Simulation summary

CaCuH3 (space group Pm-3m); DFT-r2SCAN; density ρ 3.82 g/cm³; energy above the convex hull of competing phases 42 meV per atom; atomisation energy per atom 2.96 eV per atom; density of states at the Fermi energy 0.04 per eV per atom
monoclinic SrSb2 (space group P21/m, No. 11); r²SCAN+rVV10; density ρ 5.76 g/cm³; energy above the convex hull of competing phases -9 meV per atom; atomisation energy per atom 3.33 eV per atom; density of states at the Fermi energy 0.03 per eV per atom
tetragonal Ir6GeP2 (space group I4/mmm, No. 139); DFT-r2SCAN; density ρ 16.13 g/cm³; energy above the convex hull of competing phases 56 meV per atom; atomisation energy per atom 6.27 eV per atom; density of states at the Fermi energy 0.46 per eV per atom
tetragonal SrPt2Ge2 (space group P4/nmm, No. 129); r²SCAN+rVV10; density ρ 10.65 g/cm³; energy above the convex hull of competing phases 9 meV per atom; atomisation energy per atom 5.31 eV per atom; density of states at the Fermi energy 0.42 per eV per atom